Computed values

Task: estimate the PBE+D3(BJ) result for a nanosheet of monoclinic TaNbS2Se2 (Cm, monoclinic) (number of layers: 1).
Answer: mean NN distance 2.504 Å, separation of the outermost nuclei along the surface normal 3.345 Å, length of lattice vector a 3.376 Å and lattice parameter b 5.863 Å

Task: estimate the DFT (PBE) result for θ-Al2Cu (100) (film 12.1 angstroms in thickness).
Answer: mean NN distance 2.523 Å, separation of the film's two opposite outermost atomic planes 10.65 Å and minimum atomic pair distance r_min 2.443 Å

Task: estimate the DFT (PBEsol) result for monoclinic ScAlO3 (100) (C2/m, monoclinic) (film 12.3 angstroms in thickness).
Answer: mean NN distance 1.829 Å, separation of the film's two opposite outermost atomic planes 10.20 Å and minimum atomic pair distance r_min 1.755 Å

Task: estimate the DFT (PBEsol) result for orthorhombic Ir2Co (100) (Immm, orthorhombic) (film 5.3 angstroms in thickness).
Answer: mean NN distance 2.489 Å, separation of the film's two opposite outermost atomic planes 3.715 Å and minimum atomic pair distance r_min 2.475 Å

Q: What does DFT (PBE) give for the (0001) surface of ScCd3 (P63/mmc) (7.4 Å film)?
A: The mean NN distance is 3.089 Å, the separation of the film's two opposite outermost atomic planes is 5.109 Å and the minimum atomic pair distance r_min is 3.040 Å.

Task: estimate the DFT-LDA result for orthorhombic ordered PdSn0.5Ge0.5 (100) (Pmn21, orthorhombic) (film 7.1 angstroms in thickness).
Answer: mean NN distance 2.497 Å, separation of the film's two opposite outermost atomic planes 5.418 Å and minimum atomic pair distance r_min 2.413 Å

Task: estimate the DFT (PBE) result for the (010) surface of Cd2ZnSTe2 (Cm) (8.8 Å film).
Answer: mean NN distance 2.510 Å, separation of the film's two opposite outermost atomic planes 7.330 Å and minimum atomic pair distance r_min 2.277 Å

Task: estimate the r²SCAN+D3(BJ) result for a nanosheet of monoclinic ordered ZrS0.5Se1.5 (Cm, monoclinic) (3L).
Answer: mean NN distance 2.625 Å, separation of the outermost nuclei along the surface normal 15.45 Å and average spacing between neighboring layers 6.133 Å

Q: What does DFT (PBEsol) give for a (0001)-cut slab of Mo3Sn (~9 Å thick, outermost Sn replaced by Cd)?
A: The mean NN distance is 2.658 Å, the separation of the outermost nuclei along the surface normal is 7.610 Å and the nearest-neighbor distance between a substituted site and the rest of the film is 2.892 Å.

Q: What does DFT (PBEsol) give for the (001) surface plane of thenardite (Na2SO4) (film 15.4 angstroms in thickness)?
A: The mean NN distance is 1.729 Å, the separation of the film's two opposite outermost atomic planes is 14.04 Å and the minimum atomic pair distance r_min is 1.484 Å.

Q: What does DFT (PBE) give for monoclinic Sc2InAlN4 (010) (C2/m, monoclinic) (film 7.9 angstroms in thickness)?
A: The mean NN distance is 2.057 Å, the separation of the film's two opposite outermost atomic planes is 6.384 Å and the minimum atomic pair distance r_min is 1.898 Å.

Task: estimate the DFT (PBEsol) result for rhombohedral CuZnSe2 (11-20) (R3m, rhombohedral) (film 7.8 angstroms in thickness).
Answer: mean NN distance 2.332 Å, separation of the film's two opposite outermost atomic planes 6.523 Å and minimum atomic pair distance r_min 2.305 Å